First-principles data

| Formula | System | Functional | Remark | Result |
|---|---|---|---|---|
| bare Pt(111) slab | reaction HfCp(NMe2)3 → Hf(NMe2)3* + C5H5* (HfCp(NMe2)3 = (cyclopentadienyl)tris(dimethylamido)hafnium), 1.07 nm² of surface per supercell | r2SCAN+rVV10 | this method missed its lab check on barriers; a lower path may exist; crowded by its periodic images; its electronic state is in doubt | activation energy E_a referenced to the adsorbed state 1.30 eV; transition-state energy relative to the separated reactants -2.04 eV |
| bare W(110) | reaction HfCl4 → HfCl3* + Cl* at a full inhibitor layer of imidazole (bound by imidazole → C3H3N2* + ½ H2; 6.1 per nm²), 1.48 nm² cell, gas at 10 Pa | transition-state theory on rev-vdW-DF2//r2SCAN+rVV10 | not checked against measurements; the inhibitors move aside, over an unknown barrier; with estimated vibrations | log10 of the surface reaction rate constant relative to the adsorbed state, k in s⁻¹, T = 250 °C -3.0 |
| H-capped germanium (100)-(2×1) surface, one H on each atom of the dimers | reaction Ge-H* + Si2H6 → Ge-SiH3* + SiH4, 1.28 nm² of surface per supercell | r2SCAN+rVV10 | other bonds change too | d_TS(H–Si) of the bond formed in the reaction 1.60 angstrom; d_TS(Si–Ge) of the bond formed in the reaction 3.65 angstrom; d_TS(Ge–H) of the bond cleaved in the reaction 2.18 angstrom; Si-Si separation in the transition state, bond broken in the reaction 2.83 angstrom; lower bound on ν_imag of the transition state 618 cm⁻¹ |
| bare Ru(0001) slab | reaction CCTBA → C12H9Co2O6* + H* (by C-H scission; CCTBA = dicobalt hexacarbonyl tert-butylacetylene) at a full inhibitor layer of aniline (bound by aniline → C6H6N* + ½ H2; 1.9 per nm²), 1.57 nm² of surface per supercell | optB88-vdW//r2SCAN+rVV10 | not checked against measurements; other bonds change too; the inhibitors move aside, over an unknown barrier | reaction energy from the separated reactants to the adsorbed products -4.13 eV |
| bare Cu(111) | reaction Ru(EtCp)2 → Ru(EtCp)* + EtCp* (Ru(EtCp)2 = bis(ethylcyclopentadienyl)ruthenium) at a full inhibitor layer of 1,3-diisopropylimidazol-2-ylidene (bound by IiPr → IiPr*; 1.3 per nm²), 1.48 nm² cell, gas at 10 Pa | transition-state theory on rev-vdW-DF2//r2SCAN+rVV10 | not checked against measurements; with estimated vibrations | log10 of the surface reaction rate constant relative to the adsorbed state, k in s⁻¹, T = 250 °C -14.9 |
| wurtzite CoO(0001) with 5.7 bridging OH per nm² (a model of cobalt's native oxide) | reaction Ru(EtCp)2 → C14H17Ru* + H* (by C-H scission, and then H2O leaves to the gas; Ru(EtCp)2 = bis(ethylcyclopentadienyl)ruthenium) at a full inhibitor layer of (dimethylamino)trimethylsilane (bound by SiMe3(NMe2) + H* → SiC3H9* + C2H7N; 2.8 per nm²), 1.40 nm² cell | rev-vdW-DF2//r2SCAN+rVV10 | not checked against measurements; this method nearly closes the oxide's gap | reaction energy from the separated reactants to the adsorbed products 1.33 eV; reaction energy from the separated reactants to the separated products 2.10 eV |
| bare TiN(100) slab | reaction Mo(CO)6 → Mo(CO)5* + CO* at a full inhibitor layer of pivalic acid (bound by tBuCOOH → C5H9O2* + ½ H2; 3.9 per nm²), in-plane cell area 1.78 nm², pressure of the gas 10 Pa | transition-state theory on r2SCAN+rVV10 | not checked against measurements; from a constrained structure, not a true saddle; its electronic state is in doubt; the final products' energy is unknown; the reference layer relaxed to a lower form; with estimated vibrations | log₁₀ of the net reaction rate per surface site (s⁻¹) at 150 °C, side reactions ignored -66.5; log₁₀ of the net reaction rate per surface site (s⁻¹) at 250 °C, side reactions ignored -54.2; log₁₀ of the net reaction rate per surface site (s⁻¹) at 350 °C, side reactions ignored -45.8 |
| F/NH-terminated amorphous Si3N4 (4.3 F nm⁻², 4.3 NH nm⁻²) | reaction N-H* + RuCp2 → N-Ru(C5H5)* + CpH (RuCp2 = bis(cyclopentadienyl)ruthenium), 1.16 nm² of surface per supercell | HSE06-D3(BJ)//r2SCAN+rVV10 | not checked against measurements; its edge-sharing tetrahedra may be unusually reactive; one patch of a glass that a learned potential made; the slab has a lower form | reaction energy from the separated reactants to the adsorbed products 0.82 eV; reaction energy from the separated reactants to the separated products 2.54 eV; energy of desorption of the volatile product 1.71 eV |
| bare Mo(110) | reaction C8H20NSi* + H2 → SiMe2(nBu)(NMe2) + H* at a full inhibitor layer of butyl(dimethylamino)dimethylsilane (bound by SiMe2(nBu)(NMe2) → SiC8H20N* + ½ H2; 2.0 per nm²), 1.54 nm² cell, gas at 10 Pa | transition-state theory on rev-vdW-DF2//r2SCAN+rVV10 | r2SCAN+rVV10 missed its lab check on layers' densities and losses; a barrierless path may exist; a higher saddle may lie on the way | log k_b (base 10, backward reaction, s⁻¹) at 250 °C 8.9; decadic logarithm of the reaction probability per incident molecule at 250 °C -2.7 |
| amorphous HfO2 with 6.7 OH per nm² | reaction O-H* + Mo(NMe2)4 → O-Mo(NMe2)3* + HNMe2 (Mo(NMe2)4 = tetrakis(dimethylamido)molybdenum), 1.19 nm² cell, gas at 10 Pa | transition-state theory on rev-vdW-DF2//r2SCAN+rVV10 | this method missed its lab check on sticking probabilities; a spin crossing wasn't calculated; a structure isn't fully relaxed; its electronic state is in doubt; one patch of a glass that a learned potential made; the path was followed in a higher electronic state | log₁₀ of the net reaction rate per surface site (s⁻¹) at 150 °C, side reactions ignored 3.2; log₁₀ of the net reaction rate per surface site (s⁻¹) at 250 °C, side reactions ignored 1.4; log₁₀ of the net reaction rate per surface site (s⁻¹) at 350 °C, side reactions ignored 0.2; log₁₀ of the net reaction rate per surface site (s⁻¹) at 450 °C, side reactions ignored -0.7 |
| a-SiO2 (4.1 OH/nm²) | reaction O-H* + NiCp2 → O-Ni(C5H5)* + CpH (NiCp2 = bis(cyclopentadienyl)nickel), 1.45 nm² of surface per supercell | rev-vdW-DF2//r2SCAN+rVV10 | not checked against measurements; one patch of a glass that a learned potential made; the reference surface relaxed to a lower form; the slab has a lower form | reaction energy from the separated reactants to the separated products 0.40 eV; overall energy change from isolated reactants to isolated products (with annealing of the surface) 0.20 eV |
| hydroxylated hexagonal La2O3(0001) slab with a surface OH concentration of 10.0 nm⁻² | reaction Ru(tmm)(CO)3 → Ru(tmm)(CO)2* + CO (Ru(tmm)(CO)3 = tricarbonyl(trimethylenemethane)ruthenium) at a full inhibitor layer of butanethiol (bound by BuSH + OH* → C4H9S* + H2O; 5.8 per nm²), in-plane cell area 1.20 nm², pressure of the gas 10 Pa | transition-state theory on rev-vdW-DF2//r2SCAN+rVV10 | not checked against measurements; from a constrained structure, not a true saddle; the slab has a lower form; the surface has many forms, and lower ones may exist; with estimated vibrations | log10 of the surface reaction rate constant relative to the adsorbed state, k in s⁻¹, T = 250 °C -68.5 |
| Cl-capped silicon (100)-(2×1) surface, one Cl on each atom of the dimers | reaction MoCl5 → MoCl4(Cl)* + Cl* (in which the surface's Si-Cl bond parts, with what it took from the surface in brackets), in-plane cell area 1.18 nm², pressure of the gas 10 Pa | transition-state theory on rev-vdW-DF2//r2SCAN+rVV10 | this method missed its lab check on sticking probabilities | activation energy of the reaction from the adsorbed state, from the local Arrhenius slope at 250 °C 0.72 eV; log10 of the surface reaction rate constant relative to the adsorbed state, k in s⁻¹, T = 250 °C 4.1; log k_b (base 10, backward reaction, s⁻¹) at 250 °C 4.7; base-10 logarithm of the per-site forward rate in s⁻¹ at 250 °C, assuming no reverse reaction -5.9 |
| amorphous WO3 with 4.1 OH per nm² (a model of tungsten's native oxide) | reaction C6H11* + H2 → C6H12 + H* at a full inhibitor layer of 3-hexyne (bound by hexyne + H* → C6H11*; 2.7 per nm²), 1.46 nm² cell | rev-vdW-DF2//r2SCAN+rVV10 | r2SCAN+rVV10 missed its lab check on layers' densities and losses; an approximate top, which may be no true saddle; one patch of a glass that a learned potential made | activation energy E_a referenced to the adsorbed state 2.69 eV; transition-state energy relative to the separated reactants 2.66 eV |
| bare C54-TiSi2(001) | reaction [C2H5O]* + MoCl5 → Cl* + [C2H5O]MoCl4* at a full inhibitor layer of ethanol (bound by EtOH → C2H5O* + H*; 5.1 per nm²), less one molecule per cell,, 1.57 nm² cell | optB88-vdW//r2SCAN+rVV10 | not checked against measurements; the slab has a lower form | reaction energy from the separated reactants to the adsorbed products -1.68 eV; reaction energy from the separated reactants to the separated products 0.13 eV |
| bare NiAl(110) | reaction [C4H9S]* + Ru(EtCp)2 → EtCp* + [C4H9S]Ru(EtCp) (Ru(EtCp)2 = bis(ethylcyclopentadienyl)ruthenium) at a full inhibitor layer of butanethiol (bound by BuSH → C4H9S* + ½ H2; 6.5 per nm²), 0.92 nm² cell | optB88-vdW//r2SCAN+rVV10 | not checked against measurements; a surface atom is drawn up, over an unknown barrier; an inhibitor lifts off the surface, over an unknown barrier; from a constrained structure, not a true saddle | transition-state energy relative to the separated reactants 3.48 eV |